Crystal; Symmetry; Case; Theory; Remark; Result
SSc2Te5; Cm; -; rev-vdW-DF2; doubtful; D(E) averaged from about 0.4 eV below to about 0.4 eV above EF 0.305 states/eV per atom
VNi2Zn; P4/mmm; Hg substituting for Zn, 1 in 8; HSE06; -; D(E) averaged from about 0.4 eV below to about 0.4 eV above EF 0.444 states/eV per atom
AsPt5Y; P4/mmm; -; HSE06; -; D(E) averaged from about 0.4 eV below to about 0.4 eV above EF 0.181 states/eV per atom
Co2FeNi4Pt; P4/mmm; silver-on-platinum substitution (Ag_{Pt}), 1 in 4; PBEsol; -; "D(E) averaged from about 0.4 eV below to about 0.4 eV above EF 1.143 states/eV per atom; spin polarization P close to the Fermi level -59.41 %; net spin magnetic moment per cell 35.95 μB; maximum local spin moment 2.773 μB"
L12 titanium trialuminide; -; molybdenum-on-titanium substitution (Mo_{Ti}), 1 in 8; r2SCAN+SOC; -; D(E) averaged from about 0.4 eV below to about 0.4 eV above EF 0.547 states/eV per atom
NbPtSi; Pnma; Ag substituting for Pt, 1 in 8; TM; -; D(E) averaged from about 0.4 eV below to about 0.4 eV above EF 0.534 states/eV per atom
HfNiP; Pnma; -; r2SCAN+rVV10; -; D(E) averaged from about 0.4 eV below to about 0.4 eV above EF 0.463 states/eV per atom
Fe3Ge2La; P63/mmc; neutral oxygen at an interstitial site (O_{i}), 36-atom cell; r2SCAN; doubtful: the cell's symmetry or starting geometry may have kept it from a lower structure; D(E) averaged from about 0.4 eV below to about 0.4 eV above EF 0.590 states/eV per atom
Ag3Au5Ga6; Amm2; -; r2SCAN; -; D(E) averaged from about 0.4 eV below to about 0.4 eV above EF 0.331 states/eV per atom
MgNi2O4; Cmcm; germanium-on-nickel substitution (Ge_{Ni}), 1 in 12; r2SCAN; -; "D(E) averaged from about 0.4 eV below to about 0.4 eV above EF 0.159 states/eV per atom; spin polarization P close to the Fermi level 93.62 %; net spin magnetic moment per cell 12 μB; maximum local spin moment 1.327 μB"
VTaCSi; P-3m1; neutral Ta interstitial, 32-atom cell; r2SCAN; -; D(E) averaged from about 0.4 eV below to about 0.4 eV above EF 0.444 states/eV per atom
TaW3S6Se2; Pmm2; Br substituting for Se, 1 in 4; OFR2; -; D(E) averaged from about 0.4 eV below to about 0.4 eV above EF 0.165 states/eV per atom
NbTaW2; P4/mmm; hafnium-on-tantalum substitution (Hf_{Ta}), 1 in 8; LDA; -; D(E) averaged from about 0.4 eV below to about 0.4 eV above EF 0.776 states/eV per atom
Ta2CN; P-6m2; neutral Ta vacancy, 36-atom cell; TASK; -; D(E) averaged from about 0.4 eV below to about 0.4 eV above EF 0.453 states/eV per atom
Ba3Fe2O9Pb; P-3m1; -; PBEsol; -; "D(E) averaged from about 0.4 eV below to about 0.4 eV above EF 0.293 states/eV per atom; spin polarization P close to the Fermi level -29.59 %; maximum local spin moment 2.994 μB"
GaSrY; P4/nmm; neutral missing yttrium atom (v_{Y}), 24-atom cell; r2SCAN; -; D(E) averaged from about 0.4 eV below to about 0.4 eV above EF 0.829 states/eV per atom
Pt4GaSn; P4/mmm; neutral Pt-on-Ga antisite, 24-atom cell; r2SCAN; -; D(E) averaged from about 0.4 eV below to about 0.4 eV above EF 0.466 states/eV per atom
AlCa2Ga3Zn4; P-4m2; cadmium-on-zinc substitution (Cd_{Zn}) (site 2 of 3), 1 in 16; HSEsol; -; D(E) averaged from about 0.4 eV below to about 0.4 eV above EF 0.278 states/eV per atom
Ca2CoSn8; P4/mmm; neutral Sn vacancy (site 2 of 3), 33-atom cell; HSE06; -; D(E) averaged from about 0.4 eV below to about 0.4 eV above EF 0.383 states/eV per atom
BInZr3; Pm-3m; -; LDA+SOC; -; D(E) averaged from about 0.4 eV below to about 0.4 eV above EF 0.607 states/eV per atom
Co2Pd; P-62m; neutral antisite cobalt on the palladium sublattice (Co_{Pd}), 36-atom cell; PBEsol; -; "D(E) averaged from about 0.4 eV below to about 0.4 eV above EF 0.937 states/eV per atom; spin polarization P close to the Fermi level -68.98 %; net spin magnetic moment per cell 48.07 μB; maximum local spin moment 1.851 μB"
AlIn2PdPtRhZr3; Pm; -; r2SCAN+rVV10; -; D(E) averaged from about 0.4 eV below to about 0.4 eV above EF 0.349 states/eV per atom
La4Si3; I-43d; Ca substituting for La, 6.25% Ca; HSE06; doubtful; D(E) averaged from about 0.4 eV below to about 0.4 eV above EF 0.401 states/eV per atom
BaGa6Pd; P4/mmm; -; PBEsol; -; D(E) averaged from about 0.4 eV below to about 0.4 eV above EF 0.316 states/eV per atom
Hf4S5Se2Te; Cm; oxygen-on-sulfur substitution (O_{S}) (site 2 of 5), 1 in 20; r2SCAN+rVV10; doubtful: the average over energy may be far from the value at the Fermi level itself, and can even change the other way; D(E) averaged from about 0.4 eV below to about 0.4 eV above EF 0.129 states/eV per atom
disilicon carbide; Cm; -; PBEsol; -; D(E) averaged from about 0.4 eV below to about 0.4 eV above EF 0.179 states/eV per atom
BaPdAgSn2; Cmme; -; r2SCAN; -; D(E) averaged from about 0.4 eV below to about 0.4 eV above EF 0.482 states/eV per atom
GeS5Sc5; C2/m; chlorine-on-sulfur substitution (Cl_{S}) (site 2 of 3), 1 in 20; PBEsol; -; D(E) averaged from about 0.4 eV below to about 0.4 eV above EF 0.243 states/eV per atom
CoCuNb; Amm2; manganese-on-cobalt substitution (Mn_{Co}) (6-fold site), 1 in 12; r2SCAN; -; "D(E) averaged from about 0.4 eV below to about 0.4 eV above EF 0.930 states/eV per atom; spin polarization P close to the Fermi level -9.38 %; net spin magnetic moment per cell 27.36 μB; maximum local spin moment 3.323 μB"
Mo2Se6Sn; Cm; neutral antisite tin on the molybdenum sublattice (Sn_{Mo}) (site 2 of 2), 27-atom cell; r2SCAN; doubtful: the cells may differ in a second way, such as a distortion that only some of them made, so their differences needn't come from the stated change; D(E) averaged from about 0.4 eV below to about 0.4 eV above EF 0.241 states/eV per atom
Rh6ScZr; P4/mmm; neutral missing scandium atom (v_{Sc}), 32-atom cell; HSE06; -; D(E) averaged from about 0.4 eV below to about 0.4 eV above EF 0.608 states/eV per atom
La6RuTe5; C2/m; -; r2SCAN; -; D(E) averaged from about 0.4 eV below to about 0.4 eV above EF 0.670 states/eV per atom